Calculated properties

compound; space group; system; functional; remark; ΔH_f [eV/atom]; observed
O₈TiZr₃; No. 25; -; revPBE; doubtful: it includes the strain energy of another functional's geometry; -3.15; -
brownmillerite barium indium oxide; -; -; DFT-LDA; doubtful: it includes the strain energy of another functional's geometry; -2.43; -
AlH₄Tl; No. 119; -; GGA-PBE; -; 0.15; -
F₈NbSb; No. 12; -; PBE+D3(BJ); -; -2.58; -
Co₂O₇Sr₄; No. 64; -; PBE+U; -; -2.45; -
Sr2TiSnO6; Pmm2; -; MACE-MPA-0 (machine-learned potential); -; -2.81; -
Sn₂Sr; No. 212; -; GGA-PBE; -; -0.38; -
S₅Se₃W₄; No. 6; Pm-ordered, unlike-pair fraction 54%; PBE+D3(BJ); -; -0.81; -
As₂Ge₂Te₅; No. 156; P3m1-ordered, unlike-pair fraction 14%; MACE-MPA-0 (machine-learned potential); doubtful: it includes the strain energy of another functional's geometry; -0.06; -
As₆SbSn₅; No. 8; -; DFT-LDA; doubtful: it includes the strain energy of another functional's geometry; 0.00; -
Pt₂SnTe₆; No. 164; -; GGA-PBE; doubtful: it includes the strain energy of another functional's geometry; -0.27; -
CNTaZr; No. 156; -; GGA-PBEsol; -; -0.82; -
Hf3Si3N8; Imm2; -; GGA-PBE; -; -1.00; -
CSi₃; No. 42; -; r²SCAN; doubtful: it includes the strain energy of another functional's geometry; 0.25; -
SnSi4Ge5; R3m; -; DFT-LDA; doubtful: it includes the strain energy of another functional's geometry; 0.09; -
AlB₂Ir₅Mn₂; No. 127; -; GGA-PBE; -; -0.40; -
zirconium(IV) sulfide (ZrS₂); No. 225; -; GGA-PBEsol; -; -1.36; ZrS2 (P-3m1): formation enthalpy = -135.3 kcal/mol, or -1.956 eV/atom (298 K)
MoNbS₂Se₂; No. 187; -; GGA-PBEsol; doubtful: it includes the strain energy of another functional's geometry; -0.91; -
ZrW3C2; P63/mmc; -; GGA-PBE; doubtful: it includes the strain energy of another functional's geometry; 0.12; -
Sr2PbSnO6; P4/mmm; -; r²SCAN; doubtful: it includes the strain energy of another functional's geometry; -2.15; -
Mg₃S₅Zn₂; No. 71; -; MACE-MPA-0 (machine-learned potential); -; -1.05; -
FeCoNi2; R-3m; -; SevenNet-l3i5 (machine-learned potential); -; 0.05; -
BrClZr; No. 129; -; PET-OMat-S (machine-learned potential); -; -1.09; -
HgPbSSe; No. 160; -; SCAN; doubtful: it includes the strain energy of another functional's geometry; -0.31; -